First-principles data

Within r2SCAN, a Zn atom (bonded to 4 O; 2.25 Å from the defect) at interstitial H (charge -1; as H on metal; nearest metals In at 1.8 Å, In at 1.9 Å, Zn at 2.2 Å, Zn at 3.5 Å and In at 3.5 Å) in amorphous ternary oxide containing indium and zinc in a mole ratio of 5 to 1 (remark: such values missed their lab check; a learned potential made the glass; usually not the lowest form at this charge) is found to have a nuclear quadrupole coupling constant C_Q of ⁶⁷Zn of 21.3 MHz and an EFG asymmetry parameter η of 0.39.

Within r2SCAN, a Zn atom (bonded to 4 O; 3.30 Å from the defect) at an O vacancy holding two H (charge 0; as two H on metals; the missing O was bonded to 3 In and 1 Ga; nearest metals Ga at 1.9 Å, In at 2.3 Å, In at 2.4 Å, In at 2.8 Å and Zn at 3.3 Å) in low-density a-InGaZnO₄ (ρ = 5.53 g/cm³) (remark: such values missed their lab check; a learned potential made the glass; includes a lasting rearrangement of the glass) is found to have a nuclear quadrupole coupling constant C_Q of ⁶⁷Zn of -20.9 MHz and an EFG asymmetry parameter η of 0.51.

A Zn atom (bonded to 4 O; 2.51 Å from the defect) at interstitial H (charge +1; as a hydroxyl; nearest metals Ga at 2.3 Å, Zn at 2.5 Å, Zn at 2.5 Å, Ga at 2.9 Å and Ga at 3.1 Å) in amorphous ternary oxide containing gallium and zinc in a mole ratio of 2 to 1 was studied in LAK on r2SCAN geometries (remark: such values missed their lab check; a learned potential made the glass), where its nuclear quadrupole coupling constant C_Q of ⁶⁷Zn equals 16.1 MHz.

Within HSE06 on r2SCAN geometries, a Zn atom (bonded to 3 O; 3.95 Å from the defect) at an O vacancy with one H 2.2 Å away (charge -1; as H on metal; the missing O was bonded to 1 Ga and 2 Zn; the metals nearest to the vacant site are In at 1.6 Å, In at 1.8 Å, Ga at 2.5 Å, Zn at 2.6 Å and Zn at 3.2 Å) in amorphous In-Ga-Zn-O (In:Ga:Zn = 2:1:3) (remark: such values missed their lab check; a learned potential made the glass; the structure isn't a minimum in HSE06; metals trap two of the electrons, and in HSE06 such forms are almost never as stable as charge +1; includes a lasting rearrangement of the glass) is found to have a nuclear quadrupole coupling constant C_Q of ⁶⁷Zn of 51.3 MHz.

A Zn atom (bonded to 4 O; 3.77 Å from the defect) at an O vacancy holding one H (charge +1; as H on metal; the missing O was bonded to 2 In and 1 Ga; nearest metals Ga at 1.8 Å, In at 2.5 Å, In at 2.5 Å, Zn at 3.2 Å and In at 3.6 Å) in amorphous In-Ga-Zn-O (In:Ga:Zn = 5:1:6) was studied in r2SCAN (remark: such values missed their lab check; a learned potential made the glass), where its nuclear quadrupole coupling constant C_Q of ⁶⁷Zn equals -20.9 MHz and its EFG asymmetry parameter η equals 0.40.

Within HSE06 on r2SCAN geometries, a Zn atom (bonded to 4 O at 1.94 to 2.11 Å) in amorphous ternary oxide containing gallium and zinc in a mole ratio of 5 to 1 (defect-free, quenched sample 4) (remark: such values missed their lab check; a learned potential made the glass) is found to have a nuclear quadrupole coupling constant C_Q of ⁶⁷Zn of 23.6 MHz.

A Zn atom (bonded to 4 O; 3.87 Å from the defect) at an O vacancy (charge 0; the missing O was bonded to 1 Ga and 3 Zn; nearest metals Zn at 1.4 Å, Zn at 1.8 Å, Zn at 1.9 Å, Ga at 3.0 Å and Zn at 3.4 Å) in amorphous ternary oxide containing gallium and zinc in a mole ratio of 1 to 5 was studied in LAK on r2SCAN geometries (remark: such values missed their lab check; a learned potential made the glass; includes a lasting rearrangement of the glass), where its nuclear quadrupole coupling constant C_Q of ⁶⁷Zn equals -19.0 MHz.

Within r2SCAN, a Zn atom (bonded to 4 O at 1.97 to 2.09 Å) in amorphous In-Ga-Zn oxide (In:Ga:Zn = 1:3:6) (defect-free, quenched sample 7) (remark: such values missed their lab check; a learned potential made the glass) is found to have a nuclear quadrupole coupling constant C_Q of ⁶⁷Zn of 23.8 MHz and an EFG asymmetry parameter η of 0.46.